First-principles data

Ir₂Rh₉Fe [#123] | r²SCAN | N(E_F) including spin-orbit coupling 1.02 per eV per atom | cohesive energy with SOC 5.43 eV per atom
Co₂HfSiB [#107] | r²SCAN | N(E_F) including spin-orbit coupling 0.47 per eV per atom | cohesive energy with SOC 5.85 eV per atom
Al₄Au₄Mg₅ [#87] | r²SCAN | N(E_F) including spin-orbit coupling 0.30 per eV per atom
Au₅MgCa₄ [#123] | r²SCAN | N(E_F) including spin-orbit coupling 0.50 per eV per atom
Y3Ru2Ir [P4/mmm] | r²SCAN | N(E_F) including spin-orbit coupling 0.49 per eV per atom | cohesive energy with SOC 5.62 eV per atom
Y4PtIn12 [Im-3m] | r²SCAN | N(E_F) including spin-orbit coupling 0.22 per eV per atom
Ni₇Hf₃As₄ [#12] | r²SCAN | N(E_F) including spin-orbit coupling 0.44 per eV per atom
Pt₃Co₄Fe [#71] | r²SCAN | N(E_F) including spin-orbit coupling 0.67 per eV per atom | cohesive energy with SOC 4.97 eV per atom
AlAu₂Sr [#62] | r²SCAN | N(E_F) including spin-orbit coupling 0.38 per eV per atom
Ir₅CoTa₂ [#38] | r²SCAN | N(E_F) including spin-orbit coupling 0.35 per eV per atom | cohesive energy with SOC 7.09 eV per atom
Ru₆W₂B [#225] | r²SCAN | N(E_F) including spin-orbit coupling 0.38 per eV per atom | cohesive energy with SOC 6.55 eV per atom
TiHf₃As₄ [#156] | r²SCAN | N(E_F) including spin-orbit coupling 0.33 per eV per atom
Zr₂HfB₆ [#191] | r²SCAN | N(E_F) including spin-orbit coupling 0.08 per eV per atom | cohesive energy with SOC 7.10 eV per atom
MgSrSb₂ [#129] | r²SCAN+rVV10 | N(E_F) including spin-orbit coupling 0.18 per eV per atom
Ir₂RhCo [#12] | r²SCAN | N(E_F) including spin-orbit coupling 0.96 per eV per atom | cohesive energy with SOC 5.67 eV per atom
Au₃CuLa₂ [#25] | r²SCAN | N(E_F) including spin-orbit coupling 0.65 per eV per atom